Compound  Case  Theory  Remark  Enthalpy at 298 K relative to the separated reactants [kJ/mol]
product complex of the gas-phase ligand exchange Ti(CH3)2Cp2 + AlH3 → TiH(CH3)Cp2 + AlH2(CH3)  spin multiplicity 1  PBE0-D3(BJ)//ωB97X-D3(BJ)  not checked against measurements  -129.4
reactant complex of the gas-phase ligand exchange Ru(C2H5)Cp(CO)2 + AlI3 → RuCpI(CO)2 + Al(C2H5)I2  spin multiplicity 1  ωB97M-V//ωB97X-D3(BJ)  not checked against measurements  -58.4
the reactant complex of the gas-phase protolysis WCl5 + CH3CH(CH3)OH → W(CH3CH(CH3)O)Cl4 + HCl  doublet  r2SCAN-D4//ωB97X-D3(BJ)  not checked against measurements; strong spin-orbit coupling is left out  -88.8
pre-reaction complex of the gas-phase protolysis MoCl$_{5}$ + HN(CH$_{3}$)$_{2}$ → Mo(N(CH$_{3}$)$_{2}$)Cl$_{4}$ + HCl  multiplicity: doublet  PW6B95-D3(BJ)//ωB97X-D3(BJ)  not checked against measurements  -115.5
reaction intermediate on the gas-phase addition pathway from MoOCl$_{4}$ and BCl$_{3}$ to Mo(BCl$_{2}$O)Cl$_{5}$  2S+1 = 1, both reactant-side and product-side bonds present  r2SCAN-D4//ωB97X-D3(BJ)  not checked against measurements  19.1
precursor complex in the gas-phase ligand metathesis of MoOCl$_{4}$ with AlH$_{3}$ giving MoH(O)Cl$_{3}$ and AlH$_{2}$Cl  spin multiplicity 1  ωB97M-V//ωB97X-D3(BJ)  not checked against measurements  -64.2
the reactant complex of the gas-phase reaction MoO2Cl2 + C6H5OH → MoO(OC6H5)(OH)Cl2  singlet; second reactant: a molecular model of a phenolic hydroxyl; surface modeled: an oxidised carbon mask, or a resist  PW6B95-D3(BJ)//ωB97X-D3(BJ)  not checked against measurements  -29.2
an intermediate of the gas-phase ligand exchange SnCl2 + AlH3 → SnHCl + AlH2Cl  singlet, with both the old and the new bonds  r2SCAN-D4//ωB97X-D3(BJ)  not checked against measurements  -141.1
MoF6·(CH3)2NNH2 adduct preceding gas-phase protolysis to Mo(CH3N(CH3)NH)F5 and HF  S = 0  r2SCAN-D4//ωB97X-D3(BJ)  not checked against measurements  -73.0
RhCl3···N2H4 precursor complex on the gas-phase protolysis pathway to Rh(NH2NH)Cl2 + HCl  S = 0  r2SCAN-D4//ωB97X-D3(BJ)  not checked against measurements; a ground state's spin is unsure  -193.9
intermediate complex in the gas-phase oxidative addition reaction of PtCl2(CO) with SiH4 yielding PtH(SiH3)Cl2(CO)  singlet state, old and new bonds both present  PBE0-D3(BJ)//ωB97X-D3(BJ)  not checked against measurements  -93.6
product complex of the gas-phase ligand exchange Pt(MeCp)(CH3)3 + AlH(CH3)2 → PtH(MeCp)(CH3)2 + Al(CH3)3  spin multiplicity 1  PBE0-D3(BJ)//ωB97X-D3(BJ)  not checked against measurements  -105.2
reactant complex of the gas-phase ligand exchange Rh(cod)Cp + AlH3 → RhH(cod) + AlH2Cp  singlet; cod: 1,5-cyclooctadiene  r2SCAN-D4//ωB97X-D3(BJ)  not checked against measurements  -52.4
reactant complex of the gas-phase abstraction Ru(C2H5)Cp(CO)2 + H → Ru(CH3CH)Cp(CO)2 + H2  multiplicity: doublet  ωB97M-V//ωB97X-D3(BJ)  not checked against measurements  0.7
exit-channel complex of the gas-phase InF3 + SiH2Cl2 → InClF2 + SiH2ClF ligand exchange  S = 0  PBE0-D3(BJ)//ωB97X-D3(BJ)  not checked against measurements  -163.6
product complex that precedes separation into Si(OH)(OSiH$_{3}$)$_{3}$ and C$_{6}$H$_{5}$NHCH$_{3}$ in the vapor-phase C$_{6}$H$_{5}$NH$_{2}$ + Si(OCH$_{3}$)(OSiH$_{3}$)$_{3}$ reaction  singlet; second reactant: a molecular model of a methoxy group; surface modeled: silica  ωB97M-V//ωB97X-D3(BJ)  not checked against measurements  -70.3
intermediate in the gas-phase ligand-exchange reaction Ti(CH$_{3}$)Cl$_{3}$ + AlH$_{3}$ → TiHCl$_{3}$ + AlH$_{2}$(CH$_{3}$)  2S+1 = 1, both reactant-side and product-side bonds present  ωB97M-V//ωB97X-D3(BJ)  not checked against measurements  -37.2
the reactant complex of the gas-phase reaction MoCl5 + C6H5OH → Mo(OC6H5)Cl4 + HCl  doublet; second reactant: a molecular model of a phenolic hydroxyl; surface modeled: an oxidised carbon mask, or a resist  ωB97M-V//ωB97X-D3(BJ)  not checked against measurements  -53.5
the product complex of the gas-phase ligand exchange MoCl4 + AlH(CH3)2 → MoHCl3 + Al(CH3)2Cl  triplet  ωB97M-V//ωB97X-D3(BJ)  not checked against measurements  -153.8
the reactant complex of the gas-phase silylation Ti(N(CH3)2)4 + SiH4 → Ti(N(CH3)2)3(SiH3) + HN(CH3)2  singlet  PBE0-D3(BJ)//ωB97X-D3(BJ)  not checked against measurements  -10.3
the product complex of the gas-phase ligand exchange RhCl(PF3)2 + Zn(C2H5)2 → Rh(C2H5)(PF3)2 + Zn(C2H5)Cl  singlet  ωB97M-V//ωB97X-D3(BJ)  not checked against measurements  -166.2
reactant complex of the gas-phase abstraction Pt(MeCp)(CH3)3 + NH2 → Pt(MeCp)(CH2)(CH3)2 + NH3  multiplicity: doublet  PBE0-D3(BJ)//ωB97X-D3(BJ)  not checked against measurements  -11.2
intermediate of the gas-phase ligand exchange Ru(Me-amd)2(CO)2 + Si2H6 → RuH(Me-amd)(CO)2 + CH3NC(CH3)N(CH3)SiH2SiH3  singlet, with both the old and the new bonds; Me-amd: N,N'-dimethylacetamidinate  PW6B95-D3(BJ)//ωB97X-D3(BJ)  not checked against measurements  -12.0
entrance-channel complex of the gas-phase MoO$_{2}$Cl$_{2}$ + NH$_{3}$ → MoO(NH$_{2}$)(OH)Cl$_{2}$ addition  spin multiplicity 1  PBE0-D3(BJ)//ωB97X-D3(BJ)  not checked against measurements  -68.2
encounter complex of Ru(CO)$_{4}$ and H$_{2}$O en route to the oxidative-addition product RuH(OH)(CO)$_{4}$ in the gas phase  spin multiplicity 1  PBE0-D3(BJ)//ωB97X-D3(BJ)  not checked against measurements  -24.8
intermediate in the gas-phase ligand-exchange reaction VOCl$_{3}$ + BH$_{3}$ → VH(O)Cl$_{2}$ + BH$_{2}$Cl  2S+1 = 1, both reactant-side and product-side bonds present  PW6B95-D3(BJ)//ωB97X-D3(BJ)  not checked against measurements  -57.6
reactant complex of the gas-phase oxidative addition Ru(cymene) + HI → RuH(cymene)I  triplet; cymene: p-cymene  ωB97M-V//ωB97X-D3(BJ) (ωB97X-V for some structures)  not checked against measurements  -74.3
reactant complex of the gas-phase oxidative addition Ir(MeCp) + HCl → IrH(MeCp)Cl  total spin 1  r2SCAN-D4//ωB97X-D3(BJ)  not checked against measurements; strong spin-orbit coupling is left out  -87.5
product complex of the gas-phase silylation Ir(MeCp)(chd) + SiH4 → Ir(SiH3)(chd) + MeCpH  singlet; MeCpH: 1-methylcyclopentadiene, chd: 1,3-cyclohexadiene  r2SCAN-D4//ωB97X-D3(BJ)  not checked against measurements  -26.4
gas-phase adduct of Rh(CH$_{2}$CHCH$_{2}$)$_{3}$ with HCOOH preceding protonolysis to Rh(CH$_{2}$CHCH$_{2}$)$_{2}$(HCOO) and CH$_{3}$CHCH$_{2}$  spin multiplicity 1  ωB97M-V//ωB97X-D3(BJ)  not checked against measurements  -31.8
an intermediate of the gas-phase abstraction MoO2I2 + H → MoO2I + HI  doublet, with both the old and the new bonds  PBE0-D3(BJ)//ωB97X-D3(BJ)  not checked against measurements  -68.2
reactant complex of the gas-phase oxidative addition CoCp(CO) + CH3OH → CoH(CH3O)Cp(CO)  total spin 1  PW6B95-D3(BJ)//ωB97X-D3(BJ)  not checked against measurements  -33.4